Calculated properties

When ScTaOs2 in Fm-3m is calculated with DFT-PBEsol, the net magnetic moment μ is 0.00 Bohr magnetons per atom.
When Si2ClF3 in Cm, monoclinic is calculated with DFT-HSE06, the computed E_g is 3.02 eV.
When Yb3Mg in Pm-3m is calculated with PET-OMat, quasi-harmonic to first order (on a structure that the potential relaxed and DFT didn't), the direction-averaged linear CTE at room temperature (MLIP) is 13.8 ppm/°C, the MLIP-predicted mean CLTE, 300 K to 1000 K is 14.1 ppm/°C, the Grüneisen parameter γ at room temperature (MLIP) is 1.19, the axial thermal expansivity along a at room temperature using a machine-learned force field is 13.8 ppm/°C, the coefficient of thermal expansion in the b direction at room temperature calculated with a machine learning interatomic potential is 13.8 ppm/°C and the coefficient of linear thermal expansion parallel to c at room temperature (machine learning force field) is 13.8 ppm/°C.
We ran a symmetry test for piezoelectricity on sphene (TiCaSiO5) in C2/c, monoclinic and found that its magnitude of d_33 along [001] is 0.0 pC/N, its maximum thickness-extensional electromechanical coupling k_t² is 0.0 %, its largest d_33 over all crystal orientations is 0.0 pC/N, its maximum longitudinal piezoelectric stress coefficient is 0.00 C/m2, its maximum effective transverse piezoelectric coefficient e31,f is 0.00 C/m2 and its piezoelectric voltage coefficient g_33 along the direction of its maximum is 0 mV m/N.
When Heusler SnNi2Lu is calculated with DFT-r2SCAN, the density is 10.70 g cm⁻³, the E_hull (compound itself excluded from the hull) is 40 meV atom⁻¹, the cohesive energy is 4.70 eV per atom and the DOS(E_F) is 0.59 per eV per atom.
When ScZn2NaS4 in Pmn21, orthorhombic is calculated with DFT-HSE06, the computed E_g is 3.69 eV.
We ran r²SCAN+rVV10 on Na2KBAs2 in I4/mmm, tetragonal and found that its density is 2.48 g cm⁻³, its E_hull (compound itself excluded from the hull) is 96 meV atom⁻¹ and its cohesive energy is 3.00 eV per atom.
We ran r²SCAN+rVV10 on SnMgBaSe4 in I-4, tetragonal and found that its electron effective mass is 0.58 m_e.
When ordered GeTe0.5Se0.5 in R3m, rhombohedral is calculated with r²SCAN+rVV10, averaged at 300 K, the mean hole effective mass m_h* is 0.24 m_e.
We ran r²SCAN+rVV10 on ScNb2Al in F-43m and found that its density is 5.84 g cm⁻³, its cohesive energy is 5.49 eV per atom and its DOS(E_F) is 0.932 per eV per atom.
We ran DFT-r2SCAN on tetragonal perovskite TiPbO3 and found that its density is 7.60 g cm⁻³, its E_hull (compound itself excluded from the hull) is -27 meV atom⁻¹ and its cohesive energy is 5.75 eV per atom. In experiments on TiPbO3 (P4mm), the density is 7.9 g/cm³ (single crystal).
We ran DFT-r2SCAN on RhSmSi3 in I4mm, tetragonal and found that its heat of formation is -0.83 eV per atom.